Simulation summary

At the HSE level, Hf-doped wurtzite Al0.67Sc0.33N with Hf on 18.8% of cation sites and charge-compensating vacancies on 6.25% of cation sites (stress-free, one quasi-random Al20Sc16Hf9N48 cell) shows a static permittivity perpendicular to c (at fixed strain) of 10.55 and a static permittivity along c (at fixed strain) of 32.73. At the r²SCAN level, wurtzite AlN with Mg on 16.7% of the cation sites and Hf on 16.7% of the cation sites ((0001) film at 0% biaxial strain, one quasi-random Al32Mg8Hf8N48 cell) (remark: not checked against measurements) shows a static permittivity perpendicular to c (at fixed strain) of 8.92 and a static permittivity along c (at fixed strain) of 11.90. According to GGA-PBEsol, wurtzite AlN alloyed with Mg and Mo at 12.5% and 4.17% of the cation sites, respectively (stress-free, one quasi-random Al40Mg6Mo2N48 cell) has a static permittivity perpendicular to c (at fixed strain) of 9.47 and a static permittivity along c (at fixed strain) of 12.27. At the LDA level, wurtzite Al0.75Sc0.25N with Be on 4.17% of the cation sites and O on 4.17% of the anion sites (stress-free, one quasi-random Al34Sc12Be2N46O2 cell) shows a static permittivity perpendicular to c (at fixed strain) of 9.33 and a static permittivity along c (at fixed strain) of 12.73. According to r2SCAN+rVV10, Zr-doped wurtzite Al0.75Sc0.25N with Zr on 6.25% of cation sites and charge-compensating vacancies on 2.08% of cation sites ((0001) film at -2% biaxial strain, one quasi-random Al32Sc12Zr3N48 cell) (remark: not checked against measurements) has a static permittivity perpendicular to c (at fixed strain) of 9.46 and a static permittivity along c (at fixed strain) of 13.81. According to GGA-PBEsol, wurtzite AlN doped with 16.7% In on the cation sites ((0001) film at 0% biaxial strain, one quasi-random Al40In8N48 cell) (remark: not checked against measurements) has a static permittivity perpendicular to c (at fixed strain) of 8.95 and a static permittivity along c (at fixed strain) of 10.43. According to GGA-PBEsol, wurtzite Al0.67Sc0.33N with B on 8.33% of the cation sites ((0001) film at -3% biaxial strain, one quasi-random Al28Sc16B4N48 cell) (remark: not checked against measurements) has a static permittivity perpendicular to c (at fixed strain) of 10.85 and a static permittivity along c (at fixed strain) of 14.77. According to GGA-PBEsol, wurtzite AlN alloyed with Zn and Si at 16.7% and 16.7% of the cation sites, respectively (stress-free, one quasi-random Al32Zn8Si8N48 cell) has a static permittivity perpendicular to c (at fixed strain) of 9.08 and a static permittivity along c (at fixed strain) of 10.36.